First-principles data

We ran r²SCAN+rVV10 on r²SCAN geometries on interstitial Ni in amorphous Hf$_{2}$Si$_{2}$O$_{5}$N$_{2}$ (q = +1 e, averaged over the simulation cells) (remark: not checked against measurements; a learned potential made the glass) and found that its overall barrier to travel 10 Å from the most stable position is 1.94 eV.

We ran r²SCAN-D4//ωB97X-D3(BJ) on gaseous MoCl2(NCMe) (name: (acetonitrile)dichloromolybdenum) (remark: not checked against measurements; a ground state's spin is unsure; the ion may have a lower form) and found that its adiabatic electron affinity (EA_a) is 1.61 eV.

We ran r²SCAN ΔSCF on r²SCAN+rVV10 geometries on a C atom (in C8H21HfO4; bonded to 2 H, O and C; C-O 1.41 Å, C-C 1.52 Å; one of 3 alike) of reacted Hf(OEt)4 (turned into C8H21HfO4 (with H from the slab, on Ru)) on Ru(0001) with 1 ML of H in fcc sites (surface coverage 0.63 nm⁻²) (remark: not checked against measurements; other products may be lower) and found that its core-level C 1s binding-energy shift (relative to C bonded to 2 H, O and C in gaseous Hf(OEt)4, after adding the adsorbate-free surface's work function) is -0.86 eV, its initial-state part of the C 1s shift (relative to C bonded to 2 H, O and C in gaseous Hf(OEt)4, after adding the adsorbate-free surface's work function) is 0.66 eV and its final-state (screening) part of the C 1s shift (relative to C bonded to 2 H, O and C in gaseous Hf(OEt)4, after adding the adsorbate-free surface's work function) is -1.52 eV.

We ran r²SCAN on HSE06 geometries on Si-site P in zircon (ZrSiO$_{4}$) (charge -2, spin 1/2, about C1 symmetry, nucleus: Si with 4 O at 1.66 to 1.74 Å and 1 P at 2.45 Å, 2.45 Å from the atom with the most spin) (remark: this charge is never the stable one; the isotropic part lacks core polarization) and found that its isotropic ²⁹Si hyperfine parameter A$_{iso}$ is -39.4 MHz and its ²⁹Si anisotropic HFCC A$_{aniso}$ (A∥ = A$_{iso}$ + 2A_aniso) is -4.30 MHz.

When the band of the rock of CH3 bonded to Si (the highest in wavenumber of 3 such; 3 modes per cell) at the reacting site after the step Ge-H* + SiMe3(NMe2) → Ge-SiMe3* + HNMe2 on Ge(111), with one H on each top Ge atom (1.2 nm² cell) is calculated with r²SCAN+rVV10 (remark: the product may have lower forms), the harmonic band position averaged over modes with intensities as weights is 848 cm⁻¹ and the harmonic frequency with H replaced by D is 701 cm⁻¹.

We ran r²SCAN+rVV10 on the ligand transfer F* + HCOOH → HCOO* + HF, which hands HCOO to a top Zr atom (originally bonded to 6 F) on β-ZrF$_{4}$(100) slab (periodic surface cell, 1.54 nm² in area) (remark: this method missed its lab check on barriers; the saddle may be that of another motion) and found that its barrier height measured from the adsorbed state is 1.29 eV, its transition-state energy relative to the separated reactants is -0.29 eV and its barrier for the reverse step, starting from the adsorbed products is 0.04 eV.

When the band of the Ga-O stretch of OH bonded to Ga (the lower in wavenumber of 2 such; one mode per cell) at the reacting site before the step O-H* + O-ZnEt* → (O)2Zn* + C2H6 (earlier: ZnEt2 binds at O-H and loses Et as C2H6) on amorphous InGaZnO4 with 6.9 OH per nm² (1.2 nm² cell) is calculated with r²SCAN+rVV10 (remark: such values missed their lab check in r2SCAN+rVV10; one small patch, and a learned potential made the glass), the ω$_{harm}$ is 622 cm⁻¹.

When manganese impurity diffusion along the Σ7 [$\bar{1}$11](321) STGB of FCC copper is calculated with r²SCAN (remark: this method missed its lab check), the segregation energy relative to the most stable site in bulk Cu (negative = favourable) is -0.36 eV.